* FeSbSn [Fmmm, orthorhombic]: r2SCAN meta-GGA ρ<sub>calc</sub> 8.19 g/cm³, formation energy ΔE<sub>cp</sub> relative to the most competing phases 202 meV atom⁻¹, E<sub>coh</sub> 3.30 eV per atom, density of states at the Fermi level 0.51 per eV per atom
* CaY2O4 [Fd-3m]: r2SCAN meta-GGA ρ<sub>calc</sub> 4.23 g/cm³, formation energy ΔE<sub>cp</sub> relative to the most competing phases 57 meV atom⁻¹, E<sub>coh</sub> 6.73 eV per atom
* CaCu<sub>2</sub>S<sub>2</sub> [P4<sub>2</sub>/m, tetragonal]: r2SCAN meta-GGA ρ<sub>calc</sub> 3.91 g/cm³, formation energy ΔE<sub>cp</sub> relative to the most competing phases 55 meV atom⁻¹, E<sub>coh</sub> 4.22 eV per atom
* Na3Ce2Th [P-3m1]: r2SCAN meta-GGA ρ<sub>calc</sub> 4.68 g/cm³, formation energy ΔE<sub>cp</sub> relative to the most competing phases 91 meV atom⁻¹, E<sub>coh</sub> 2.76 eV per atom, density of states at the Fermi level 1.14 per eV per atom
* CrB-type GeSr [Cmcm, orthorhombic]: DFT (PBE) ρ<sub>calc</sub> 4.54 g/cm³, formation energy ΔE<sub>cp</sub> relative to the most competing phases -44 meV atom⁻¹, E<sub>coh</sub> 3.30 eV per atom, density of states at the Fermi level 0.34 per eV per atom
* Zr2AlGeBi2 [P-4m2]: r2SCAN meta-GGA ρ<sub>calc</sub> 8.54 g/cm³, formation energy ΔE<sub>cp</sub> relative to the most competing phases 160 meV atom⁻¹, E<sub>coh</sub> 4.28 eV per atom, density of states at the Fermi level 0.54 per eV per atom
* 1T-TiTe2 [P-3m1]: r2SCAN+D4 ρ<sub>calc</sub> 6.06 g/cm³, formation energy ΔE<sub>cp</sub> relative to the most competing phases -35 meV atom⁻¹, density of states at the Fermi level 0.41 per eV per atom; vs experiment: density = 6.28 g/cm³
* Ir<sub>3</sub>Si<sub>2</sub>Th [Imma, orthorhombic]: r2SCAN meta-GGA ρ<sub>calc</sub> 14.52 g/cm³, formation energy ΔE<sub>cp</sub> relative to the most competing phases 31 meV atom⁻¹, E<sub>coh</sub> 7.13 eV per atom, density of states at the Fermi level 0.22 per eV per atom
* Hg<sub>2</sub>N<sub>4</sub>Zr<sub>5</sub> [P-3m1, trigonal]: r2SCAN meta-GGA ρ<sub>calc</sub> 9.32 g/cm³, formation energy ΔE<sub>cp</sub> relative to the most competing phases 11 meV atom⁻¹, E<sub>coh</sub> 5.87 eV per atom, density of states at the Fermi level 0.42 per eV per atom
* 4H-SnSe2 [P63mc]: optB86b-vdW ρ<sub>calc</sub> 5.85 g/cm³; vs experiment: SnSe2 (trigonal, P-3m1): density = 6.01 g/cm³
* MgMo2Ga4 [I4/mmm]: r2SCAN meta-GGA ρ<sub>calc</sub> 7.26 g/cm³, E<sub>coh</sub> 3.57 eV per atom, density of states at the Fermi level 0.463 per eV per atom
* phenacite (Be<sub>2</sub>O<sub>4</sub>Si): DFT (PBEsol) ρ<sub>calc</sub> 2.95 g/cm³; vs experiment: density = 2.98 g/cm³ (phenakite, measured specific gravity)